{"compound": "NiPtTi₂Si₂", "space_group": "Pmn2₁, orthorhombic", "system": "-0.75% equibiaxial strain in (010)", "method": "GGA-PBEsol", "mean density of states in a window of roughly ±0.4 eV centred on E_F [states/eV per atom]": 0.458, "strain-induced change in total energy [meV per atom]": 1.875, "average in-plane stress (tensile positive) [GPa]": -2.763}
{"compound": "Ga3As2Sb", "space_group": "P2/m", "method": "GGA-PBEsol", "mean density of states in a window of roughly ±0.4 eV centred on E_F [states/eV per atom]": 0.495}
{"compound": "Al₅Cu", "space_group": "P3̄m1, trigonal", "system": "-4.5% uniaxial deformation along [0001]", "method": "optB86b-vdW", "remark": "doubtful", "mean density of states in a window of roughly ±0.4 eV centred on E_F [states/eV per atom]": 0.340, "strain-induced change in total energy [meV per atom]": 5.113}
{"compound": "ordered Ta₀.₅Nb₀.₅Si₂", "space_group": "P2, monoclinic", "method": "optB88-vdW", "mean density of states in a window of roughly ±0.4 eV centred on E_F [states/eV per atom]": 0.295}
{"compound": "HfTiCN", "space_group": "Cm, monoclinic", "system": "+0.75% uniaxial deformation along [010]", "method": "GGA-PBEsol", "mean density of states in a window of roughly ±0.4 eV centred on E_F [states/eV per atom]": 0.285, "strain-induced change in total energy [meV per atom]": 0.840, "uniaxial stress (tension positive) [GPa]": 3.474}
{"compound": "selenospinel Rh₂CuSe₄", "system": "-1% equibiaxial strain in (110)", "method": "GGA-PBE", "remark": "doubtful: the average over energy may be far from the value at the Fermi level itself, and can even change the other way", "mean density of states in a window of roughly ±0.4 eV centred on E_F [states/eV per atom]": 0.439}
{"compound": "ordered NbAs₀.₅P₀.₅", "space_group": "Cm, monoclinic", "system": "-4.5% uniaxial deformation along [100]", "method": "GGA-PBEsol", "mean density of states in a window of roughly ±0.4 eV centred on E_F [states/eV per atom]": 0.249, "strain-induced change in total energy [meV per atom]": 22.14, "uniaxial stress (tension positive) [GPa]": -9.903}
{"compound": "antiperovskite GaFe₃C", "system": "without spin polarization", "method": "GGA-PBE", "remark": "doubtful", "mean density of states in a window of roughly ±0.4 eV centred on E_F [states/eV per atom]": 1.275, "E − E_FM (reference started ferromagnetic) [meV per Fe atom]": 99.48}
{"compound": "Ti₅Hf₂N₇", "space_group": "Immm, orthorhombic", "method": "GGA-PBE", "mean density of states in a window of roughly ±0.4 eV centred on E_F [states/eV per atom]": 0.387}
{"compound": "Zr₃CN₂", "space_group": "P3̄m1, trigonal", "method": "GGA-PBEsol", "mean density of states in a window of roughly ±0.4 eV centred on E_F [states/eV per atom]": 0.277}
{"compound": "FeSb₃ skutterudite", "method": "GGA-PBEsol", "mean density of states in a window of roughly ±0.4 eV centred on E_F [states/eV per atom]": 0.755, "spin polarization near E_F [%]": -66.80, "maximum local spin moment [μ_B]": 1.008}
{"compound": "SrFeCO2", "space_group": "P4/mmm", "system": "spins alternating (100) planes", "method": "MS2", "mean density of states in a window of roughly ±0.4 eV centred on E_F [states/eV per atom]": 0.335, "maximum local spin moment [μ_B]": 2.166}
{"compound": "NbW₂VS₈", "space_group": "Pmm2, orthorhombic", "system": "+1.5% equibiaxial strain in (010)", "method": "vdW-DF-C09", "remark": "doubtful", "mean density of states in a window of roughly ±0.4 eV centred on E_F [states/eV per atom]": 0.440, "maximum local spin moment [μ_B]": 0.000}
{"compound": "Al₂PtCo", "space_group": "P3m1, trigonal", "method": "GGA-PBEsol", "remark": "doubtful", "mean density of states in a window of roughly ±0.4 eV centred on E_F [states/eV per atom]": 0.658, "maximum local spin moment [μ_B]": 1.851}
{"compound": "Al₆Au₅Pd", "space_group": "C2/m, monoclinic", "method": "LDA", "mean density of states in a window of roughly ±0.4 eV centred on E_F [states/eV per atom]": 0.253}
{"compound": "Mo₃TaS₆Se₂", "space_group": "Pm, monoclinic", "system": "+2% equibiaxial strain in (001)", "method": "PBE+D3(BJ)", "mean density of states in a window of roughly ±0.4 eV centred on E_F [states/eV per atom]": 0.246, "strain-induced change in total energy [meV per atom]": 10.70, "average in-plane stress (tensile positive) [GPa]": 4.732}